First-principles data

We ran DFT-r2SCAN on HfZr7O4 (Cm, No. 8) and found that its atomic volume is 15.8 A^3/atom.

When Be2GeSiAs4 (I-4, No. 82) is calculated with OFR2, the atomic volume is 19.3 A^3/atom.